compound & space group & case & method & remark & ε$_{s}$ & experiment \\
\hline
zinc-blende GaN & F-43m & +3% biaxial strain in the (001) plane, other dimensions held & r²SCAN & - & 11.0 & unstrained GaN (zincblende, F-43m): static permittivity 9.3 \\
Ag$_{3}$ClBr$_{2}$ & P$\bar{3}$m1 & - & GGA-PBE & doubtful & 17.5 & - \\
SiO$_{2}$ & Cc & - & GGA-PBEsol & - & 3.9 & SiO2 (phase not stated): static permittivity 3.9 \\
rhombohedral BaTiO3 & R3m & - & GGA-PBE & - & 31.5 & static permittivity 500 (trigonal perovskite, 173 to 203 K, approximate, below 100 MHz) \\
AgPO$_{3}$ & R3m & - & GGA-PBE & - & 11.5 & - \\
dolomite-type SrB$_{2}$SnO$_{6}$ & R$\bar{3}$ & - & GGA-PBE & - & 9.6 & - \\
BNbO$_{4}$ & I4$_{1}$/amd & - & GGA-PBEsol & - & 16.9 & - \\
GeSiO4 & Cmmm & +3% shear strain between [001] and [010] & GGA-PBE & - & 13.5 & - \\
KI (potassium iodide) & P6$_{3}$/mmc & - & GGA-PBE & - & 5.9 & KI (phase not stated): static permittivity 5.1 (temperature doubtful, printed as about 20 K) \\
RbH (rubidium hydride) & Fm$\bar{3}$m & in the CsH lattice & GGA-PBEsol & - & 12.9 & - \\
ordered Mg$_{0.25}$Zn$_{0.75}$O & P3m1 & - & r2SCAN+D3(BJ)-ATM & - & 7.9 & - \\
In3Al2P5 & Imm2 & - & GGA-PBEsol & - & 12.4 & - \\